Simulation summary

Task: estimate the r2SCAN+rVV10 result for K2TeS4 in P1, no. 1.
Answer: bulk elastic modulus 16 GPa

Q: What does DFT-r2SCAN give for Ca2CuNiN2 in Pmmm, no. 47?
A: The bulk elastic modulus is 110 GPa.

Task: estimate the DFT-r2SCAN result for TiTaSi in Fddd, no. 70.
Answer: bulk elastic modulus 190 GPa

Task: estimate the DFT-r2SCAN result for ScGa3N4 in Cm, no. 8.
Answer: bulk elastic modulus 178 GPa

Q: What does r2SCAN+rVV10 give for SrC4H4O6·H2O in P21, no. 4?
A: The bulk elastic modulus is 28 GPa.

Q: What does DFT-r2SCAN give for OsO2 in P42/mnm?
A: The bulk elastic modulus is 311 GPa.

Task: estimate the DFT-r2SCAN result for YO(OH) in P21/m.
Answer: bulk elastic modulus 116 GPa

Task: estimate the DFT-r2SCAN result for Ti4TaRe in P4/mmm, no. 123.
Answer: bulk elastic modulus 146 GPa